DFT results

Within r²SCAN+rVV10//rev-vdW-DF2, the reaction SiClI2* → SiClI* + I* on Si-terminated CoSi2(111) (remark: the same calculation in rev-vdW-DF2 missed its lab check; the top lies below the separated reactants or products) is found to have an energy barrier for the surface reaction from the adsorbed initial state of -0.08 eV.

the reaction chain-C6* → CCCCC* + C* on Ni/Si-terminated NiSi(111) (chain-C6: a chain of bare carbon atoms) was studied in rev-vdW-DF2 (remark: this method missed its lab check; the surface itself rearranges), where its energy barrier for the surface reaction from the adsorbed initial state equals 1.87 eV.